r2SCAN meta-GGA run on NaSrCuF6 (P312) finished: electron density of states mass = 28 m_e, effective density of conduction states at 300 K = 3.8e+21 per cm³, distance to the next conduction band of its spin = 0.00 eV, hole mass = 44 m_e, hole density of states mass = 26 m_e, effective density of valence states at 300 K = 3.3e+21 per cm³
r²SCAN+U+rVV10 run on K2MnGeCl6 (P-1) finished: electron density of states mass = 1.2 m_e, effective density of conduction states at 300 K = 3.4e+19 per cm³, distance to the next conduction band of its spin = 0.29 eV, hole mass = 1.5 m_e, hole density of states mass = 1.9 m_e, effective density of valence states at 300 K = 6.7e+19 per cm³
r²SCAN+rVV10 run on C3H5N3O5Sr (Ima2) finished: electron density of states mass = 11 m_e, effective density of conduction states at 300 K = 8.8e+20 per cm³, distance to the next conduction band = 0.35 eV, hole mass = 12 m_e, hole density of states mass = 15 m_e, effective density of valence states at 300 K = 1.5e+21 per cm³
r2SCAN meta-GGA run on NaCaBe2(BO3)2F (Cc) finished: electron density of states mass = 0.59 m_e, effective density of conduction states at 300 K = 1.1e+19 per cm³, distance to the next conduction band = 0.77 eV, hole mass = 3.9 m_e, hole density of states mass = 6.2 m_e, effective density of valence states at 300 K = 3.8e+20 per cm³
r²SCAN+rVV10 run on CsUTaS6 (P312) finished: electron density of states mass = 24 m_e, effective density of conduction states at 300 K = 2.9e+21 per cm³, distance to the next conduction band = 0.01 eV, hole mass = 1.7 m_e, hole density of states mass = 1.9 m_e, effective density of valence states at 300 K = 6.7e+19 per cm³
r2SCAN meta-GGA run on V2FeRuAs2 (Pm) finished: electron density of states mass = 0.99 m_e, effective density of conduction states at 300 K = 2.5e+19 per cm³, distance to the next conduction band = 0.00 eV, hole mass = 1.1 m_e, hole density of states mass = 1.5 m_e, effective density of valence states at 300 K = 4.4e+19 per cm³
r²SCAN+rVV10 run on C9H10O2 (P21) finished: electron density of states mass = 3.7 m_e, effective density of conduction states at 300 K = 1.8e+20 per cm³, distance to the next conduction band = 0.01 eV, hole mass = 3.4 m_e, hole density of states mass = 6.3 m_e, effective density of valence states at 300 K = 4e+20 per cm³
r²SCAN+U run on orthorhombic neodymium cobalt oxide finished: electron density of states mass = 4.7 m_e, effective density of conduction states at 300 K = 2.6e+20 per cm³, distance to the next conduction band = 0.00 eV, hole mass = 3.6 m_e, hole density of states mass = 6.5 m_e, effective density of valence states at 300 K = 4.1e+20 per cm³
r²SCAN+rVV10 run on NaTlCeS3 (P2_1/m) finished: electron density of states mass = 34 m_e, effective density of conduction states at 300 K = 5e+21 per cm³, distance to the next conduction band = 0.00 eV, hole mass = 2.0 m_e, hole density of states mass = 3.4 m_e, effective density of valence states at 300 K = 1.6e+20 per cm³
r²SCAN+rVV10 run on Sr4CaTe5 (I4/mmm) finished: electron density of states mass = 0.85 m_e, effective density of conduction states at 300 K = 2e+19 per cm³, distance to the next conduction band = 0.08 eV, hole mass = 0.67 m_e, hole density of states mass = 1.2 m_e, effective density of valence states at 300 K = 3.4e+19 per cm³
r²SCAN+rVV10 run on Li2Pd(OH)6 (P-3) finished: electron density of states mass = 4.7 m_e, effective density of conduction states at 300 K = 2.6e+20 per cm³, distance to the next conduction band = 0.02 eV, hole mass = 3.5 m_e, hole density of states mass = 6.2 m_e, effective density of valence states at 300 K = 3.9e+20 per cm³
r2SCAN meta-GGA run on Sr4Sb2O9 (P21/c) finished: electron density of states mass = 0.69 m_e, effective density of conduction states at 300 K = 1.4e+19 per cm³, distance to the next conduction band = 0.03 eV, hole mass = 36 m_e, hole density of states mass = 17 m_e, effective density of valence states at 300 K = 1.8e+21 per cm³
r²SCAN+rVV10 run on C10H8ClCuN2S (P-1) finished: electron density of states mass = 7.8 m_e, effective density of conduction states at 300 K = 5.5e+20 per cm³, distance to the next conduction band = 0.06 eV, hole mass = 13 m_e, hole density of states mass = 10 m_e, effective density of valence states at 300 K = 8.4e+20 per cm³
r²SCAN+rVV10 run on Tl2GaBr3 (Immm) finished: electron density of states mass = 0.51 m_e, effective density of conduction states at 300 K = 9.2e+18 per cm³, distance to the next conduction band = 1.11 eV, hole mass = 0.42 m_e, hole density of states mass = 0.79 m_e, effective density of valence states at 300 K = 1.8e+19 per cm³
r2SCAN meta-GGA run on potassium acid fluoride (KHF2) (R-3m) finished: electron density of states mass = 0.66 m_e, effective density of conduction states at 300 K = 1.3e+19 per cm³, distance to the next conduction band = 4.14 eV, hole mass = 8.4 m_e, hole density of states mass = 19 m_e, effective density of valence states at 300 K = 2.1e+21 per cm³
r2SCAN meta-GGA run on RbAcPtO3 (C2/m) finished: electron density of states mass = 1.9 m_e, effective density of conduction states at 300 K = 6.7e+19 per cm³, distance to the next conduction band = 0.11 eV, hole mass = 2.7 m_e, hole density of states mass = 6.7 m_e, effective density of valence states at 300 K = 4.4e+20 per cm³
r2SCAN meta-GGA run on La3O3(AsO4) (C2/m) finished: electron density of states mass = 0.66 m_e, effective density of conduction states at 300 K = 1.3e+19 per cm³, distance to the next conduction band = 0.55 eV, hole mass = 6.2 m_e, hole density of states mass = 9.4 m_e, effective density of valence states at 300 K = 7.2e+20 per cm³
r2SCAN meta-GGA run on Ca4H6O (P42/nmc) finished: electron density of states mass = 1.6 m_e, effective density of conduction states at 300 K = 5e+19 per cm³, distance to the next conduction band = 0.14 eV, hole mass = 3.7 m_e, hole density of states mass = 9.6 m_e, effective density of valence states at 300 K = 7.5e+20 per cm³
r2SCAN meta-GGA run on rubidium closo-dodecaborate (Rb2B12H12) (Fm-3) finished: electron density of states mass = 0.56 m_e, effective density of conduction states at 300 K = 1.1e+19 per cm³, distance to the next conduction band = 1.27 eV, hole mass = 19 m_e, hole density of states mass = 29 m_e, effective density of valence states at 300 K = 3.9e+21 per cm³
r²SCAN+rVV10 run on C21H15NO8 (P1) finished: electron density of states mass = 7.3 m_e, effective density of conduction states at 300 K = 4.9e+20 per cm³, distance to the next conduction band = 0.06 eV, hole mass = 2.5 m_e, hole density of states mass = 4.8 m_e, effective density of valence states at 300 K = 2.6e+20 per cm³
r²SCAN+rVV10 run on CeYO2Br2 (P4mm) finished: electron density of states mass = 3.2 m_e, effective density of conduction states at 300 K = 1.4e+20 per cm³, distance to the next conduction band of its spin = 0.18 eV, hole density of states mass = 28 m_e, effective density of valence states at 300 K = 3.7e+21 per cm³
r²SCAN+rVV10 run on NaTlMgCl6 (P-31c) finished: electron density of states mass = 1.2 m_e, effective density of conduction states at 300 K = 3.2e+19 per cm³, distance to the next conduction band = 0.03 eV, hole mass = 7.1 m_e, hole density of states mass = 22 m_e, effective density of valence states at 300 K = 2.6e+21 per cm³
r²SCAN+U+rVV10 run on α-Tl4CrI6 finished: electron density of states mass = 0.53 m_e, effective density of conduction states at 300 K = 9.8e+18 per cm³, distance to the next conduction band of its spin = 0.24 eV, distance to the conduction bottom of the other spin = 0.95 eV, hole mass = 7.9 m_e, hole density of states mass = 8.0 m_e
r²SCAN+rVV10 run on CdAu2Br4 (I-42m) finished: electron density of states mass = 0.21 m_e, effective density of conduction states at 300 K = 2.4e+18 per cm³, distance to the next conduction band = 2.69 eV, hole mass = 1.4 m_e, hole density of states mass = 2.2 m_e, effective density of valence states at 300 K = 8.2e+19 per cm³